DFT results

When BAs (cubic, F-43m) at ambient pressure is measured, the Poisson's ratio is 0.22. When BAs (zincblende, F-43m) at ambient pressure is measured, the Debye temperature is 800 K. With PBEsol, we obtain for cubic boron monoarsenide (P = 12 GPa) a Poisson's ratio (Voigt–Reuss–Hill average) of 0.200, an aggregate compressional wave velocity V_P of 8.195 km/s, a transverse acoustic velocity v_T in polycrystalline form of 5.021 km/s and a Debye temperature Θ_D from the average sound velocity of 707.4 K.